Simulation summary

a-In-Zn-O (cation ratio In:Zn = 5:1), O atom (neighbours Zn at 1.92 Å (which has 4 O), In at 2.04 Å (4 O), In at 2.07 Å (5 O)), defect-free, quenched sample 4, 1 eV broadening, energy scale calibrated to ZnO's measured peak / r2SCAN with half a core hole (remark: not checked against measurements; a learned potential made the glass) / peak cross-section of the O K-edge absorption (1st of 4 peaks) 1.19 Mb / peak cross-section of the O K-edge absorption (2nd of 4 peaks) 0.77 Mb / peak cross-section of the O K-edge absorption (3rd of 4 peaks) 0.68 Mb / peak cross-section of the O K-edge absorption (4th of 4 peaks) 0.56 Mb
gallium arsenide GaAs, native arsenic interstitial, net spin 0 μB at charge +1 and 1 μB at charge 0, in a metastable form at charge +1 / r2SCAN (remark: such energies were too low in their lab check) / vertical emission energy if radiative (electron capture at charge +1) 0.65 eV / vertical photoionization energy (electron release from charge 0) 0.95 eV / vertical photoionization energy (hole release from charge +1) 0.30 eV